Formula	Space group	System	Method	Remark	Result
ZrCp adsorbed on Si-terminated ZrSi2(021) (axes c < a < b)	-	-	r²SCAN+rVV10//rev-vdW-DF2	the same calculation in rev-vdW-DF2 missed its lab check	ΔE_f (vs. Zr(s), CH4(g), H2(g)) 3.21 eV
TiN	Fm-3m, no. 225	F_i, p(HF) = p(H2) = 1 bar, assuming no compound formation	PBEsol on rescaled r²SCAN geometries	not checked against measurements	log10 of the equilibrium concentration of dissolved F in atoms per host atom at 100 °C -79.7; log10 of the equilibrium concentration of dissolved F in atoms per host atom at 400 °C -46.5; log10 of the equilibrium concentration of dissolved F in atoms per host atom at 800 °C -31.1
interstitial Tl impurity in hydrogenated silicon nitride dielectric (amorphous SiN:H, [H] = 20 at.%)	-	ε_F = E_g/2, referenced to the VBM	r²SCAN+rVV10 on r²SCAN geometries	not checked against measurements; the glass is a bond-switching model; the guest binds to a flaw of the glass in some cells	equilibrium charge state 1 e
Al/Co-terminated CoAl(110) with one Al atom 4.1 Å below the surface replaced by Si	-	-	rev-vdW-DF2	this method missed its lab check on pure metals	substitution energy E_sub (Si on the Al site, elemental solid reference states) -0.08 eV
cleavage of the Nb(NH2)–O bond in gas-phase NbO(NH2)	-	-	CCSD(T)//ωB97X-D3(BJ)	not checked against measurements; some of this molecule's thresholds have a large triples correction	BDE(0 K) 7.46 eV
amorphous mixed oxide of indium, gallium and zinc in the atomic proportions 1:3:2	-	O atom (bonded to 3 Ga; 2.80 Å from the defect) at an O vacancy (charge +2; the missing O was bonded to 3 Ga; nearest metals Ga at 1.9 Å, Ga at 1.9 Å, Ga at 2.4 Å, Zn at 2.7 Å and Zn at 3.1 Å)	LAK on r²SCAN geometries	such values missed their lab check; a learned potential made the glass	¹⁷O quadrupolar coupling constant C_Q 4.00 MHz
gas-phase reaction In(acnac) → In + acnac	-	acnac: 4-methylamino-3-penten-2-onato	a collision-limit estimate on CCSD(T)//PBE0-D3(BJ)	not checked against measurements; spin-orbit coupling is treated only roughly	log10 k_∞ (s⁻¹), upper bound, 200 °C -21.0; log10 k_∞ (s⁻¹), upper bound, 300 °C -14.4; log10 k_∞ (s⁻¹), upper bound, 400 °C -9.7
HfZrO4	Pc	F on O's site next to interstitial H, polar orthorhombic phase, Hf and Zr in alternate (001) planes, charge +1, spin 1/2, on the O site with 1 Hf and 2 Zr at a mean 2.11 Å, about C1 symmetry, nucleus: Hf with 7 O at 2.05 to 2.24 Å, 3.4 Å from the atom with the most spin	PBEsol on HSE06 geometries	hardly checked against measurements for such a metal; this charge is never the stable one; the isotropic part lacks core polarization	A_iso(¹⁷⁷Hf) 23.7 MHz; ¹⁷⁷Hf anisotropic hyperfine parameter b (A∥ = a + 2b) -0.96 MHz